{"formula": "cubic boron arsenide", "sg": "F-43m, no. 216", "case": "Ti substitutional on B, charge +1, atom: As with 4 B at 2.07 to 2.10 Å and 1 Ti at 3.19 Å, 3.2 Å from the defect", "xc": "HSE06 ΔSCF on r2SCAN geometries", "remark": "such values missed their lab check", "As 3d core-electron binding energy shift (ΔCEBE) relative to the pristine lattice [eV]": 0.58}
{"formula": "Al2O3/As-terminated In0.5Ga0.5As(001)", "case": "As atom (bonded to 1 Ga at 2.49 Å, 1 As at 2.50 Å and 1 In at 2.63 Å; 0.0 Å from the defect's centre; 1.0 Å into the In0.5Ga0.5As from the interface) at an As dangling bond (backed by one As, one Ga and one In) (charge -1; 1.0 Å into the In0.5Ga0.5As from the interface) in a stack", "xc": "HSE06 ΔSCF", "remark": "atoms' shifts narrowly missed their lab check; one small model of the interface; the alloy is an ordered stand-in", "As 3d XPS chemical shift relative to the average binding energy inside defect-free In0.5Ga0.5As [eV]": -0.21}
{"formula": "zinc-blende gallium(III) arsenide", "sg": "F-43m, no. 216", "case": "Li substitutional on Ga, charge -2, atom: As with 3 Ga at 2.40 to 2.41 Å and 1 Li at 2.42 Å, 2.4 Å from the defect", "xc": "PBEsol ΔSCF on r2SCAN geometries", "remark": "such values missed their lab check; one k-point can split like atoms by about 0.3 eV", "As 3d core-electron binding energy shift (ΔCEBE) relative to the pristine lattice [eV]": -0.99}
{"formula": "α-quartz silicon dioxide", "case": "As–O complex (As_Si–O_i), charge -1, atom: As with 5 O at 1.73 to 1.80 Å, part of the defect", "xc": "PBEsol ΔSCF on r2SCAN geometries", "remark": "such values missed their lab check", "As 3d core-level shift with respect to As_Si in the +1 charge state [eV]": -3.39}
{"formula": "c-silicon", "case": "As–As complex (As_Si–As_Si), charge 0, atom: As with 3 Si at 2.40 Å, part of the defect", "xc": "PBEsol ΔSCF on r2SCAN geometries", "remark": "such values missed their lab check; one k-point can split like atoms by about 0.3 eV", "As 3d core-level shift with respect to As_Si in the +1 charge state [eV]": -1.14}
{"formula": "CuAu-I ordered InGaAs2", "case": "Si–H complex (Si_Ga–H_i), In and Ga in alternate (001) planes (the real alloy is mostly random), charge 0, atom: As with 1 Ga at 2.47 Å, 2 In at 2.62 Å and 1 Si at 2.95 Å, 2.9 Å from the defect", "xc": "PBEsol ΔSCF on r2SCAN geometries", "remark": "such values missed their lab check; one k-point can split like atoms by about 0.3 eV", "As 3d core-electron binding energy shift (ΔCEBE) relative to the pristine lattice [eV]": -0.30}
{"formula": "α-gallium(III) nitride", "case": "As–H complex (As_N–H_i), charge -1, atom: As with 4 Ga at 2.26 to 2.30 Å, part of the defect", "xc": "r2SCAN ΔSCF", "remark": "such values missed their lab check", "As 3d core-level shift with respect to As_Ga in the +2 charge state [eV]": -5.51, "As 3d initial-state CLS vs. As_Ga (q = +2) [eV]": -5.56, "final-state component of the As 3d CLS (vs. As_Ga with q = +2) [eV]": 0.05}
{"formula": "diamond-cubic germanium", "case": "As–Ga complex (As_Ge–Ga_Ge), at the measured lattice, charge 0, atom: As with 3 Ge at 2.48 Å and 1 Ga at 2.50 Å, part of the defect", "xc": "HSE06 ΔSCF on r2SCAN geometries", "remark": "such values missed their lab check; one k-point can split like atoms by about 0.3 eV", "As 3d core-level shift with respect to As_Ge in the +1 charge state [eV]": -0.48}